compound & symmetry & case & method & remark & result \\
\hline
monoclinic Ba2Bi2O2Te3 & C2/m, monoclinic & (010) surface plane, 8.7 Å film & PBEsol & - & calculated band gap 1.1 eV \\
In2Al9GeAs2Sb10 & P3m1 & middle pair & r2SCAN & - & lattice constant a 8.757 Å; lattice constant c 21.31 Å; shortest distance between the two Ge atoms 6.194 Å \\
vacancy-ordered double perovskite Rb2PtCl6 & - & point defect Sr_Rb, 1 in 8 & HSE06 & - & calculated widest gap near the Fermi level 2.984 eV; calculated gap between filled and empty levels 0.000 eV \\
tetragonal Co4PdSe8 & I-4m2, tetragonal & point defect Se_Co^0, 26-atom cell & HSE06 & - & density of states within about 0.4 eV of the Fermi level 0.351 states/eV per atom \\
orthorhombic Sc3RhCo2Ge3 & Amm2, orthorhombic & (010) surface plane, 16.6 Å film & HSE06 & doubtful: it includes the strain energy of another functional's geometry & surface energy 2.2 J/m² \\
hexagonal MoVS3Te & P-6m2, hexagonal & point defect S_Te^0, 36-atom cell & LDA & - & density of states within about 0.4 eV of the Fermi level 0.455 states/eV per atom; spin polarisation near the Fermi level -9.90 %; net spin moment of the cell 2.933 μB; largest spin moment on one atom 0.610 μB \\
orthorhombic Sn2CdTe3 & Fmmm, orthorhombic & - & optB86b-vdW & - & density of states within about 0.4 eV of the Fermi level 0.248 states/eV per atom \\
Pb4Cd2Se5Te & P-3m1 & - & rVV10 & doubtful: the gap is so narrow that the bands may be inverted & mean electron mass 0.15 electron masses \\